Calculated properties

formula	space group	functional	result
intermetallic Pt7Ag3	Amm2	r²SCAN	absorption cross section per particle volume (C_abs/V) for a small sphere immersed in water, 400 to 700 nm 14 μm²/μm³; absorption cross section per particle volume (C_abs/V) for a small sphere immersed in water, 700 to 1350 nm 2.6 μm²/μm³
intermetallic Mg6Sn5Bi	Immm	r²SCAN	orbital-resolved DOS at EF for Sn 5s (eV⁻¹ per Sn atom) 0.077; orbital-resolved DOS at EF for Sn 5p (eV⁻¹ per Sn atom) 0.51; orbital-resolved DOS at EF for Bi 6s (eV⁻¹ per Bi atom) 0.035; orbital-resolved DOS at EF for Bi 6p (eV⁻¹ per Bi atom) 0.42
intermetallic CoPt9In2	P4/mmm	r²SCAN	Bader volume averaged over Co sites 9.8 Å³; Bader volume averaged over Pt sites 16.9 Å³; Bader volume averaged over In sites 12.7 Å³
intermetallic Fe2Rh3Ir5	C2/m	r²SCAN	magnetic moment 0.00 Bohr magnetons per atom